Within EAM (force field), Au3Cu2 [R-3m] is found to have a GH of 30.68 GPa, an E_Hill of 86.36 GPa, a single-crystal elastic constant C11 of 208.7 GPa, a single-crystal elastic constant C12 of 135.1 GPa, a single-crystal elastic constant C13 of 123.6 GPa and a single-crystal elastic constant C33 of 216.8 GPa.
Within PET-OMAD-S (machine-learned potential), AgAuZnGeTe4 [I-4] is found to have a GH of 14.82 GPa, an E_Hill of 40.46 GPa, a single-crystal elastic constant C11 of 61.92 GPa, a single-crystal elastic constant C12 of 43.98 GPa, a single-crystal elastic constant C13 of 43.79 GPa and a single-crystal elastic constant C33 of 64.33 GPa.
Within SevenNet-l3i5 (machine-learned potential), tetragonal Rh8Fe [No. 139] is found to have a GH of 97.66 GPa, an E_Hill of 259.9 GPa, a single-crystal elastic constant C11 of 412.1 GPa, a single-crystal elastic constant C12 of 127.2 GPa, a single-crystal elastic constant C13 of 224.1 GPa and a single-crystal elastic constant C33 of 330.7 GPa.
CdLaAu2Zn2 [P-3m1] was studied in SevenNet-l3i5 (machine-learned potential), where its GH equals 9.70 GPa, its E_Hill equals 27.90 GPa, its polycrystalline Poisson's ratio ν (Hill average) equals 0.438, its polycrystalline longitudinal sound velocity equals 2.948 km s⁻¹, its transverse wave speed cT in a polycrystalline solid equals 0.979 km s⁻¹ and its θD from the mean sound velocity equals 119.8 K.
Within SevenNet-l3i5 (machine-learned potential), orthorhombic Hg4ZnSe4Te [No. 44] is found to have a GH of 13.58 GPa, an E_Hill of 36.84 GPa, a polycrystalline Poisson's ratio ν (Hill average) of 0.357, a polycrystalline longitudinal sound velocity of 2.923 km s⁻¹, a transverse wave speed cT in a polycrystalline solid of 1.380 km s⁻¹ and a θD from the mean sound velocity of 147.9 K.
Within SevenNet-l3i5 (machine-learned potential), orthorhombic Hf4Fe3Co [No. 47] is found to have a GH of 37.36 GPa, an E_Hill of 104.5 GPa, a polycrystalline Poisson's ratio ν (Hill average) of 0.399, a polycrystalline longitudinal sound velocity of 4.205 km s⁻¹, a transverse wave speed cT in a polycrystalline solid of 1.721 km s⁻¹ and a θD from the mean sound velocity of 232.7 K.
tetragonal Sr3In2O5Te [No. 123] was studied in DFT (PBEsol), where its GH equals 32.61 GPa, its E_Hill equals 86.44 GPa, its single-crystal elastic constant C11 equals 146.4 GPa, its single-crystal elastic constant C12 equals 111.6 GPa, its single-crystal elastic constant C13 equals 46.38 GPa and its single-crystal elastic constant C33 equals 93.98 GPa.
Within DFT (PBEsol), Zn2Hg2SSe3 [P3m1] (on the lattice of Cd2Hg2SSe3) is found to have a GH of 19.74 GPa, an E_Hill of 49.33 GPa, a single-crystal elastic constant C11 of 57.49 GPa, a single-crystal elastic constant C12 of 21.06 GPa, a single-crystal elastic constant C13 of 15.68 GPa and a single-crystal elastic constant C33 of 76.41 GPa.
Within DFT (PBEsol), orthorhombic Rb2TlAs [No. 38] is found to have a GH of 6.98 GPa, an E_Hill of 18.19 GPa, a polycrystalline Poisson's ratio ν (Hill average) of 0.303, a polycrystalline longitudinal sound velocity of 2.266 km s⁻¹ and a transverse wave speed cT in a polycrystalline solid of 1.204 km s⁻¹.
Within SevenNet-0 (machine-learned potential), hexagonal RbGeBi [No. 186] is found to have a GH of 7.96 GPa, an E_Hill of 20.57 GPa, a single-crystal elastic constant C11 of 28.42 GPa, a single-crystal elastic constant C12 of 12.58 GPa, a single-crystal elastic constant C13 of 9.57 GPa and a single-crystal elastic constant C33 of 28.25 GPa.
Within MACE-MPA-0 (machine-learned potential), La6As2P3Te [C2/m] is found to have a GH of 41.81 GPa, an E_Hill of 103.4 GPa, a polycrystalline Poisson's ratio ν (Hill average) of 0.237, a polycrystalline longitudinal sound velocity of 4.627 km s⁻¹, a transverse wave speed cT in a polycrystalline solid of 2.716 km s⁻¹ and a θD from the mean sound velocity of 290.5 K.
CaLiP [P63/mmc] was studied in PET-OMat-S (machine-learned potential), where its GH equals 40.98 GPa, its E_Hill equals 96.69 GPa, its single-crystal elastic constant C11 equals 117.1 GPa, its single-crystal elastic constant C12 equals 26.16 GPa, its single-crystal elastic constant C13 equals 25.57 GPa and its single-crystal elastic constant C33 equals 74.17 GPa.